Simulation summary

At the HSE06 level, a Si vacancy near the interface of HfO2/SiO2 on Si0.75Ge0.25(001) strained to Si (3.1 Å into the Si0.75Ge0.25 from interface 4, the lower (001) face of Si0.75Ge0.25 against SiO2, at a site bonded to 2 Ge + 2 Si) (remark: one site in one model; one charge is only metastable; a nearby site is lower; a lower state of another sort isn't counted; not converged with the cell's size; this method missed its lab check) shows a vertical charge transition level above the Si₀.₇₅Ge₀.₂₅ VBM (charge +1 → 0) of 0.19 eV, a Franck-Condon relaxation energy in charge state 0 after the vertical transition from +1 of 0.23 eV and a ΔQ (+1/0) of 7.5 amu^½ Å.